Calculated properties

Calculations on the reaction AsH2C(CH3)3(g) → AsHC(CH3)3* + H* (dissociative adsorption; AsHC(CH3)3 goes to the Ga atom and H to the As atom) at two top atoms that face each other across a trough (bare Ga and bare As) on clean GaAs (110) facet (1.35 nm² supercell) with HSE06-D3(BJ)//r2SCAN+rVV10 (remark: not checked against measurements) yield an adsorption energy of the reactant before it reacts (negative values mean binding) of -1.25 eV and an energy of reaction, from isolated reactants to product of -0.74 eV.

With r2SCAN on HSE06 geometries, we obtain for a N_O-Si_Al pair in sapphire (Al2O3) (charge -1, spin 1/2, about C1 symmetry, nucleus: O with 1 Si at 1.76 Å and 3 Al at 1.88 to 2.07 Å, 1.76 Å from the atom with the most spin, mean of 2 alike) (remark: this charge is never the stable one; in a test radical the isotropic part was over 25% off the all-electron value) an isotropic hyperfine parameter a for ¹⁷O of -103 MHz and an A_dip(¹⁷O) (A∥ = A_iso + 2A_dip) of -7.67 MHz.

With r2SCAN+rVV10, we obtain for the reaction SiH3* → SiH2* + H* (further dissociation; following SiH4 → SiH3* + H*; the grafted Si is bonded to one Al of the surface) on clean Al(111) (1.10 nm² supercell) (remark: other bonds change too) a change in the calculated reaction energy on including ZPE of -0.02 eV.

Calculations on a Cl atom (in C2H6ClSi; bonded to Si, and to Zr of the surface) of reacted SiMe2Cl2 (split into C2H6ClSi (on O and Zr) and Cl (on Zr)) on bare monoclinic ZrO2(-111) (coverage 0.75 per nm²) with PBEsol ΔSCF on r2SCAN+rVV10 geometries (remark: its lab check passed, but had no case like this; other products may be lower) yield a binding energy Eb of the chlorine 2p3/2 level with respect to the vacuum level of the surface without adsorbates (calibrated to one measured line) of 205.01 eV.

Calculations on thermal ALD Cu from Cu(hfac)(COD) with subsequent (CH3)3CNH2 exposures on Cu(111) (doses: 10 Pa for 2 s then 100 Pa for 10 s, with 5 s purges, cod: 1,5-cyclooctadiene, hfac: hexafluoroacetylacetonate) with a mean-field microkinetic model on r2SCAN+rVV10//rev-vdW-DF2 (worse than guessing on published processes) (remark: this model missed its lab check; the precursor already loosens a ligand as it lands; the model has no sink for the precursor's carbon, so any that stays limits growth; unlimited, CVD-like growth from an endless supply of gas; not yet steady) yield a net Cu atom uptake per ALD cycle at 100 °C of 1.1 atoms/nm².

With ωB97M-V//ωB97X-D3(BJ), we obtain for gaseous WCl5(thf) (name: pentachloro(tetrahydrofuran)tungsten) an energy of the optimised cation relative to the vertically ionised molecule of -0.19 eV and a ΔE_relax (anion, neutral geometry → anion geometry) of -0.27 eV.

Calculations on anatase TiO2 with 1 Zn for Ti and 2 interstitial H in 16 formula units (lowest arrangement found, stress-free, space group P1, the ideal anatase cell's axes a ≤ b) with LDA (remark: the same calculation in r2SCAN+rVV10 missed its lab check) yield a frequency of the a-polarised soft phonon of 246 1/cm, a soft-mode frequency along the b axis of 246 1/cm, a polar soft-mode frequency ωSM along c of 339 1/cm, a ratio of the soft-mode dielectric strength to the ionic permittivity along a of 0.14, a Δε_soft/ε_ion along b of 0.22 and a c-axis soft-mode contribution normalized to the c-axis ionic dielectric constant of 0.49.

With DD-PBE0 on r2SCAN geometries, we obtain for an extra Ir atom in ordinary-density amorphous SiO2 built by bond switching (q = +1, EF = Eg/2 above the VBM, average of the lowest-energy sites of all cells) (remark: not checked against measurements; the glass is a bond-switching model) an E_sol vs. isolated Ir atom of -1.33 eV.

Calculations on Ge on Si's site next to interstitial H in alpha-quartz SiO2 in P3221 (net spin 0 μB at charge +1 and 1 μB at charge 0) with r²SCAN (remark: it has rearranged away from the named sites; one charge is never the lowest (negative U); such values missed their lab check) yield a Franck–Condon relaxation energy in charge state +1 after a vertical transition from charge state 0 of 3.03 eV.

With DD-r2SCAN, we obtain for Ag_Zn in zinc blende ZnS in F-43m (ground-state structure at each charge state q) (remark: not checked against measurements) a lowest eigenvalue of the elastic dipole tensor in charge state 0 (positive for lattice expansion) of 0.6 eV, an intermediate eigenvalue of the elastic dipole tensor in charge state 0 (positive for lattice expansion) of 4.5 eV and a largest eigenvalue of the defect force-dipole tensor at charge 0 (positive when the defect expands the lattice) of 4.5 eV.

With r2SCAN+rVV10, we obtain for a zero-bias (short-circuit) FE-HfO2(001) (Pca2_1) capacitor with two LaO-terminated LaNiO3(001) contacts (t = 8 cation planes, cubic perovskite LaNiO3 electrode adopting the film lattice, abrupt interfaces, monodomain, P counted from cubic fluorite) (remark: this method missed its lab check; the electrode is strained by up to 6.6%; an electrode reconstructed; includes any change in the interface's bonding) a Φn(P away from electrode) − Φn(P toward electrode) of 0.34 eV and an effective screening length λ_eff of 0.029 Å.

Calculations on the band of the N-H stretch of hydrogen-bonded NH bonded to Ga and Hf (one mode per cell) at the reacting site after the step N-H* + HfCl4 → N-HfCl3* + HCl on GaN(10-10), with one NH2 on each top Ga and one H on each top N (1.0 nm² cell) with GGA-PBEsol (remark: not checked against measurements; the product may have lower forms; rough, from few k-points) yield an IR band intensity per simulation cell (sum over both field directions parallel to the surface) of 1300 km/mol.